Compound  Case  Method  Remark  Quadrupole coupling C_Q of ¹⁷O [MHz]
a-InGaZnO₄ (cooling rate 270 K/ps)  O atom (bonded to 1 Ga and 2 Zn; 3.53 Å from the defect) at an O vacancy holding one H (charge -1; as H on metal; the missing O was bonded to 1 In, 1 Ga and 2 Zn; nearest metals Ga at 1.9 Å, In at 2.2 Å, Zn at 2.2 Å, Zn at 2.7 Å and Zn at 3.6 Å)  HSE06 on r2SCAN geometries  such values missed their lab check; a learned potential made the glass; it may ionize in a larger cell; metals trap two of the electrons, and in HSE06 such forms are almost never as stable as charge +1  5.16